DFT results

In experiments on unstrained CdS (sphalerite, F-43m), the band gap is 2.42 eV (298 K). We ran PBEsol on zinc blende CdS (+3% shear strain between [001] and [110]) and found that its calculated direct gap E<sub>g</sub>,dir is 0.910 eV.
We ran HSE06@PBE on a sheet of CdBr2 (on the lattice of CdCl2) and found that its calculated direct gap E<sub>g</sub>,dir is 4.421 eV.
We ran PBE0 on monoclinic BiCu<sub>2</sub>SbS<sub>4</sub> (#11) (+2.4% uniaxial strain along [010]) and found that its calculated direct gap E<sub>g</sub>,dir is 2.159 eV.
In the lab, Si (Fd-3m) shows a smallest direct gap of 3.4 eV (diamond, approximate). When diamond cubic Si is calculated with PBE, the calculated direct gap E<sub>g</sub>,dir is 2.549 eV.
When trigonal ordered In<sub>0.25</sub>Ga<sub>0.75</sub>Te<sub>0.375</sub>Se<sub>0.625</sub> (#156) (+1.2% shear strain between [1-100] and [0001]) is calculated with HSE06@PBE, the calculated direct gap E<sub>g</sub>,dir is 1.059 eV.
We ran RPBE on Ge2ZrTiO6 (Pmm2) and found that its calculated direct gap E<sub>g</sub>,dir is 2.147 eV.
In experiments on TiCaO3 (orthorhombic perovskite, Pnma), the smallest direct gap is 3.5 eV (Gamma-Gamma, approximate). When tetragonal TiCaO<sub>3</sub> (#140) is calculated with PBEsol+U, the calculated direct gap E<sub>g</sub>,dir is 2.702 eV.
When hexagonal LiNaSO<sub>4</sub> (#173) is calculated with HSE06@PBE, the calculated direct gap E<sub>g</sub>,dir is 6.697 eV.